Simulation summary

inward transport of F at the Si-terminated hexagonal MoSi2(10-11) surface, F coverage 9.8 nm⁻² (7 per cell), least strongly bound atom, lowest-energy adsorption site → lowest-energy subsurface site (depth ≤ 2.15 Å), others stay on the surface
functional: rev-vdW-DF2
remark: not checked against measurements; metastable, as a structure with a displaced host atom lies lower; a whole plane shifted sideways, so it may depend on the slab's size; the saddle leads to a state with another adatom moved; not the effective barrier, as the route passes a lower minimum that would trap the atom
energy of the saddle point relative to the starting site, without zero-point energy: 3.90 eV

outward diffusion of sulfur at the ε-TaN(10-11) surface with N termination, S at 1.2 atoms/nm², initial state the most stable site 2.15–4.3 Å beneath the surface, final state the most stable surface site
functional: r2SCAN+rVV10 on rescaled rev-vdW-DF2 geometries
remark: not checked against measurements; the saddle leads to a state with a displaced host atom; not the effective barrier, as the route passes a lower minimum that would trap the atom
energy of the saddle point relative to the starting site, without zero-point energy: 0.99 eV